First-principles data

formula & system & functional & remark & result \\
\hline
clean Ru(0001) surface & reaction CoCp2 → C10H9Co* + H* (by C-H scission; CoCp2 = bis(cyclopentadienyl)cobalt) at a full inhibitor layer of bis(dimethylamino)dimethylsilane (bound by SiMe2(NMe2)2 → SiC6H17N2* + ½ H2; 1.9 per nm²), less one molecule per cell,, at a gas pressure of 10 Pa, in a 1.57 nm² simulation cell & transition-state theory on r²SCAN+rVV10 & not checked against measurements; assumes that the H is carried off; with estimated vibrations & log10(r$_{net}$ / s⁻¹) per site at 150 °C, competing reactions neglected 4.3; log10(r$_{net}$ / s⁻¹) per site at 250 °C, competing reactions neglected 4.2; log10(r$_{net}$ / s⁻¹) per site at 350 °C, competing reactions neglected 4.2 \\
amorphous Al2O3 with 7.2 OH per nm² & reaction Ru(dmpd)2 → Ru(dmpd)* + dmpd* (Ru(dmpd)2 = bis(2,4-dimethylpentadienyl)ruthenium), 2.22 nm² cell, gas at 10 Pa & transition-state theory on r²SCAN+rVV10 & this method missed its lab check on sticking probabilities; a higher saddle may lie on the way; an approximate top, which may be no true saddle; one patch of a glass that a learned potential made; other bonds change too; the product can fall back, so it assumes a further step that takes 1 s; the slab has a lower form; with estimated vibrations & log10(r$_{net}$ / s⁻¹) per site at 150 °C, competing reactions neglected -28.6; log10(r$_{net}$ / s⁻¹) per site at 250 °C, competing reactions neglected -26.0; log10(r$_{net}$ / s⁻¹) per site at 350 °C, competing reactions neglected -24.3; log10(r$_{net}$ / s⁻¹) per site at 450 °C, competing reactions neglected -23.0 \\
clean W(110) surface & reaction [C4H9S]* + Mo(PhEt)2 → [C4H9S]Mo(PhEt)* + PhEt (Mo(PhEt)2 = bis(ethylbenzene)molybdenum) at a full inhibitor layer of butanethiol (bound by BuSH → C4H9S* + ½ H2; 6.1 per nm²), at a gas pressure of 10 Pa, in a 1.48 nm² simulation cell & transition-state theory on r²SCAN+rVV10 & not checked against measurements; a structure isn't fully relaxed; from a constrained structure, not a true saddle; its electronic state is in doubt; the final products' energy is unknown; with estimated vibrations & log10(r$_{net}$ / s⁻¹) per site at 150 °C, competing reactions neglected -109.7; log10(r$_{net}$ / s⁻¹) per site at 250 °C, competing reactions neglected -89.4; log10(r$_{net}$ / s⁻¹) per site at 350 °C, competing reactions neglected -75.5 \\
chlorinated monoclinic HfO2(-111), with 2.3 terminal Cl and 6.9 bridging Cl per nm² & reaction Ru(dmbd)(CO)3 → Ru(dmbd)(CO)2* + CO (Ru(dmbd)(CO)3 = tricarbonyl(2,3-dimethylbutadiene)ruthenium), 1.31 nm² cell, gas at 10 Pa & transition-state theory on HSE06-D3(BJ)//r²SCAN+rVV10 & r2SCAN+rVV10 missed its lab check on sticking probabilities; includes the strain of a crowded layer & log10(r$_{net}$ / s⁻¹) per site at 150 °C, competing reactions neglected -12.8; log10(r$_{net}$ / s⁻¹) per site at 250 °C, competing reactions neglected -10.4; log10(r$_{net}$ / s⁻¹) per site at 350 °C, competing reactions neglected -8.7; log10(r$_{net}$ / s⁻¹) per site at 450 °C, competing reactions neglected -7.5 \\
amorphous Si3N4 with 4.3 NH2 and 4.3 NH per nm², carrying the product of Ru(PhEt)(Et-chd) → Ru(PhEt)* + Et-chd & reaction Ru(PhEt)* + H2 → Ru(PhEt)(H2) (which leaves the surface, with the co-reactant's H-H bond parted), 1.16 nm² cell, gas at 10 Pa & transition-state theory on optB88-vdW//r²SCAN+rVV10 & not checked against measurements; a higher saddle may lie on the way; a lower path may exist; a spin crossing wasn't calculated; a structure isn't fully relaxed; an upper limit; includes a rearrangement of the surface; its edge-sharing tetrahedra may be unusually reactive; its electronic state is in doubt; one patch of a glass that a learned potential made; the final products' energy is unknown; the precursor's own reaction is doubtful; the reference surface relaxed to a lower form; the slab has a lower form; the surface rearranged as it relaxed & log10(r$_{net}$ / s⁻¹) per site at 150 °C, competing reactions neglected -1.4; log10(r$_{net}$ / s⁻¹) per site at 250 °C, competing reactions neglected -0.5; log10(r$_{net}$ / s⁻¹) per site at 350 °C, competing reactions neglected 0.1; log10(r$_{net}$ / s⁻¹) per site at 450 °C, competing reactions neglected 0.6 \\
bare Cu(111) & reaction Al(iBu)3 → AlC8H18* + C4H8* + H* (in which further bonds part too; Al(iBu)3 = triisobutylaluminium), 1.48 nm² cell, gas at 10 Pa & transition-state theory on optB88-vdW//r²SCAN+rVV10 & r2SCAN+rVV10 missed its lab check on sticking probabilities; a by-product's leaving isn't counted; a lower path may exist; assumes that the H is carried off; other bonds change too & log10(r$_{net}$ / s⁻¹) per site at 150 °C, competing reactions neglected 2.5; log10(r$_{net}$ / s⁻¹) per site at 250 °C, competing reactions neglected 4.0; log10(r$_{net}$ / s⁻¹) per site at 350 °C, competing reactions neglected 3.9; log10(r$_{net}$ / s⁻¹) per site at 450 °C, competing reactions neglected 3.3 \\
amorphous SiO$_2$ film surface with an areal OH density of 4.1/nm² & reaction Mo(MeCp)(CO)2(NO) → Mo(MeCp)(CO)(NO)* + CO (Mo(MeCp)(CO)2(NO) = dicarbonyl(methylcyclopentadienyl)(nitrosyl)molybdenum) at a full inhibitor layer of acetic acid (bound by AcOH + OH* → C2H3O2* + H2O; 3.4 per nm²), at a gas pressure of 10 Pa, in a 1.45 nm² simulation cell & transition-state theory on rev-vdW-DF2//r²SCAN+rVV10 & not checked against measurements; an unconfirmed saddle; one patch of a glass that a learned potential made; the separated products may be too high; the slab has a lower form; with estimated vibrations & log10(r$_{net}$ / s⁻¹) per site at 150 °C, competing reactions neglected -19.4; log10(r$_{net}$ / s⁻¹) per site at 250 °C, competing reactions neglected -16.1; log10(r$_{net}$ / s⁻¹) per site at 350 °C, competing reactions neglected -13.8 \\
clean Mo(110) surface & reaction C8H18O3P* + H2 → OctPO3H2 + H* at a full inhibitor layer of octylphosphonic acid (bound by OctPO3H2 → PC8H18O3* + ½ H2; 5.9 per nm²), at a gas pressure of 10 Pa, in a 1.54 nm² simulation cell & transition-state theory on r²SCAN+rVV10 & this method missed its lab check on layers' densities and losses; other bonds change too; the loss may only thin the layer & log10(r$_{net}$ / s⁻¹) per site at 150 °C, competing reactions neglected -11.2; log10(r$_{net}$ / s⁻¹) per site at 250 °C, competing reactions neglected -8.5; log10(r$_{net}$ / s⁻¹) per site at 350 °C, competing reactions neglected -6.7; log10(r$_{net}$ / s⁻¹) per site at 450 °C, competing reactions neglected -5.4 \\